{"compound": "Ti3MoAl8", "space_group": "Imm2", "method": "GGA-PBEsol", "cell parameter a [angstrom]": 3.909, "cell parameter along the b axis [angstrom]": 3.916, "c [angstrom]": 24.09}
{"compound": "TaS2", "system": "Cl substituting for S in a sheet, 1 in 24", "method": "r²SCAN", "D(E) averaged from about 0.4 eV below to about 0.4 eV above EF [states/eV per atom]": 0.317}
{"compound": "Be3Cu", "space_group": "C2/m", "method": "GGA-PBEsol", "D(E) averaged from about 0.2 eV below to about 0.2 eV above EF [states/eV per atom]": 0.156}
{"compound": "vacancy-ordered double perovskite caesium hexachloroplumbate(IV)", "method": "r²SCAN+D3(BJ)", "remark": "doubtful: it includes the strain energy of another functional's geometry", "ΔHf [eV atom⁻¹]": -1.67}